r²SCAN+rVV10 predicts that UY6O12 [R-3] has a mass density of 6.03 g/cm3, an energy relative to the most stable decomposition products of -19 meV per atom and an E_coh of 7.37 eV/atom.
HSE06 with spin-orbit coupling where it matters, at 300 K gives Sn2Ba3O7 [I4/mmm] a HSE06 electron DOS mass of 0.38 mₑ.
r²SCAN+rVV10 predicts that Ga2Te5 [I4/m] has a ΔHf of -0.29 eV/atom.
the study of doping limits (r²SCAN, against HSE06's band edges) gives beta-Ga2Se3 [Cc] an E_CBM − E_pin for n-type doping of 0.01 eV, a p-type dopability limit above the valence band edge of -0.02 eV and a larger of the doping-limit offsets EC − E_lim(n) and E_lim(p) − EV of 0.01 eV.